## 4H-SiC (space group #186), pair made of a Mg atom occupying a Si lattice site and an O atom occupying a C lattice site (Mg_Si–O_C), 4H polytype, charge -1, spin 1/2, on the hexagonal site of C and the quasi-cubic site of Si, about Cs symmetry, nucleus: Mg with 1 O at 2.05 Å and 3 C at 2.07 to 2.10 Å, part of the defect, 3.42 Å from the atom with the most spin
DFT-HSE06 results
²⁵Mg quadrupolar coupling constant CQ: 13.7 MHz
nuclear quadrupole coupling asymmetry η: 0.22
Voronoi spin population of the atom: 0.003 electrons

## w-AlN, pair made of a Be atom occupying an Al lattice site and a Mg atom occupying an Al lattice site (Be_Al–Mg_Al), charge -1, spin 1/2, about Cs symmetry, nucleus: Mg with 4 N at 1.98 to 2.20 Å, part of the defect, 2.2 Å from the atom with the most spin
PBEsol on HSE06 geometries results
²⁵Mg quadrupolar coupling constant CQ: 15.6 MHz
Voronoi spin population of the atom: 0.028 electrons

## B1 MgO, pair made of an Al atom occupying a Mg lattice site and a N atom occupying an O lattice site (Al_Mg–N_O), charge +1, spin 1/2, about C2v symmetry, nucleus: Mg with 5 O at 2.05 to 2.13 Å and 1 N at 2.16 Å, 2.16 Å from the atom with the most spin, mean of 4 alike
r2SCAN on HSE06 geometries results
²⁵Mg quadrupolar coupling constant CQ: 1.64 MHz
Voronoi spin population of the atom: 0.014 electrons

## InGaZnO4 (space group #10), pair made of a Mg atom occupying a Zn lattice site and a W atom occupying an In lattice site (Mg_Zn–W_In), Ga and Zn ordered in rows, charge +1, spin 1, on the In site with 6 O at a mean 2.19 Å, about C1 symmetry, nucleus: Mg with 5 O at 1.96 to 2.21 Å, part of the defect, 3.57 Å from the atom with the most spin
r2SCAN on HSE06 geometries results
remark: sensitive to the k-mesh
²⁵Mg quadrupolar coupling constant CQ: 3.81 MHz
Voronoi spin population of the atom: 0.001 electrons